DFT results

With PBEsol ΔSCF on r2SCAN+rVV10 geometries, we obtain for an F atom (bonded to Mo; F-Mo 1.85 Å) of intact adsorbed MoF6 on pristine Al(111) (adsorbed at an areal density of 0.91/nm²) (remark: not checked against measurements; at best metastable, as a reacted form is lower) a ΔBE(F 1s) vs. F bonded to Mo in MoF6(g) (adsorbate-free surface work function Φ added) of -4.89 eV.

Calculations on an F atom (bonded to Ga of the surface; F-surface Ga 1.76 Å) of reacted NF3 (split into FN (on As and Ga) and 2 × F (on Ga)) on pristine GaAs (110) facet (adsorbed at an areal density of 0.74/nm²) with r2SCAN ΔSCF on r2SCAN+rVV10 geometries (remark: not checked against measurements; other products may be lower) yield a F 1s binding energy shift relative to F bonded to N in gas-phase NF3 of -6.32 eV, an initial-state component of the F 1s binding energy shift with respect to F bound to N in gaseous NF3 of -3.74 eV and a final-state relaxation contribution to the F 1s chemical shift from fluorine bonded to nitrogen in the free NF3 molecule of -2.58 eV.

Calculations on an F atom (bonded to Hf of the surface; accepting an H bond from N; one of 2 alike) of reacted XeF2 (split into Xe (with no bond to the surface) and 2 × F (on Hf)) on aminated (001) surface of monoclinic HfO2 with 3.8 bridging NH2 and 3.8 bridging OH groups per nm² (adsorbed at an areal density of 0.95/nm²) with HSE06 ΔSCF on r2SCAN+rVV10 geometries (remark: not checked against measurements; the surface is metastable, as it has a lower form; other products may be lower) yield a F 1s binding energy shift relative to F bonded to Xe in gas-phase XeF2 of -3.56 eV.

With r2SCAN ΔSCF on r2SCAN+rVV10 geometries, we obtain for an F atom (in C5HF6O2; bonded to C; one of 6 alike) of reacted hexafluoroacetylacetone (enol) (split into C5HF6O2 (on In) and H (on O)) on fluorinated (111)-oriented bixbyite In2O3 surface with 3.4 μ-F per nm² (adsorbed at an areal density of 0.56/nm²) (remark: not checked against measurements; other products may be lower) a core-level F 1s binding-energy shift relative to F bonded to C in gaseous Hhfac, a mean over 6 such atoms of -0.88 eV, an initial-state part of the F 1s shift (relative to F bonded to C in gaseous Hhfac, a mean over 6 such atoms) of 0.09 eV and a final-state (screening) part of the F 1s shift (relative to F bonded to C in gaseous Hhfac, a mean over 6 such atoms) of -0.97 eV.